{"formula": "chlorinated rutile TiO2(110), with 2.6 terminal Cl and 2.6 bridging Cl per nm²", "case": "surface Ti atom (bonded to 4 O and Cl, and to F of the adsorbate; 2.6 Å below the adsorbate-free surface's top heavy atom) beside reacted F2 (split into 2 × F (on Ti)), coverage 0.87 per nm²", "xc": "HSE06 ΔSCF on r2SCAN+rVV10 geometries", "remark": "its lab check passed, but had no case like this; the substrate's Ti line converged slowly; other products may be lower; less sure, as electrons probably drifted into a level that the hole pulls down; less sure for a transition metal in a compound", "Ti 2p3/2 BE shift from the substrate signal [eV]": -0.05}
{"formula": "bare C54-TiSi2(001)", "case": "surface Ti atom (bonded to 7 Si, and to O and C of the adsorbate; level with the adsorbate-free surface's top heavy atom; one of 2 alike) beside intact adsorbed dicobalt hexacarbonyl tert-butylacetylene, coverage 0.64 per nm²", "xc": "PBEsol ΔSCF on r2SCAN+rVV10 geometries", "remark": "its lab check passed, but had no case like this; the thin slab distorts; the surface is metastable, as it has a lower form; partly dissociated, with a bond stretched by over 18%", "Ti 2p3/2 BE shift from the substrate signal [eV]": 0.61}
{"formula": "clean TiN(100)", "case": "surface Ti atom (bonded to 5 N and H; 0.1 Å below the adsorbate-free surface's top heavy atom; one of 2 alike) beside intact adsorbed SiH2, coverage 0.86 per nm²", "xc": "r2SCAN ΔSCF on r2SCAN+rVV10 geometries", "remark": "its lab check passed, but had no case like this", "Ti 2p3/2 BE shift from the substrate signal [eV]": 0.06, "Ti 2p3/2 XPS shift due to initial-state effects, measured from the substrate's own peak [eV]": 0.13, "screening component of the substrate-referenced titanium 2p3/2 binding-energy shift [eV]": -0.07}
{"formula": "α-quartz SiO₂(0001) with a geminal silanol surface concentration of 9.7 × 10¹⁴ cm⁻²", "case": "Ti atom (bonded to 4 F, and to 2 O of the surface) of intact adsorbed TiF4, coverage 0.70 per nm²", "xc": "HSE06 ΔSCF on r2SCAN+rVV10 geometries", "remark": "not checked against measurements; less sure, as electrons probably drifted into a level that the hole pulls down; less sure for a transition metal in a compound", "XPS chemical shift of Ti 2p3/2 vs. Ti bonded to 4 F in TiF₄(g) [eV]": -2.04}